[GGA-PBE] DyFe6Sn6 (space group Cmcm): lattice parameter a = 8.974 angstrom, lattice parameter b = 18.72 angstrom, cell parameter along the c axis = 5.420 angstrom
[PBE+D3(BJ)] PtSe4Zr (space group P2/m): lattice parameter a = 5.889 angstrom, lattice parameter b = 3.756 angstrom, cell parameter along the c axis = 6.031 angstrom, crystal density = 7.507 g/cm³, mean nearest-neighbour (NN) spacing = 2.584 angstrom, β angle of the conventional unit cell = 93.05 deg
[PBE+rVV10L] FeNiO3 (space group R-3): computed energy gap = 0.0 eV
[MACE-MPA-0+D3(BJ) (machine-learned potential)] Al2HfO6Sr (space group R32) (remark: without LO-TO splitting): highest phonon wavenumber at q = 0 (without LO–TO splitting) = 799 cm⁻¹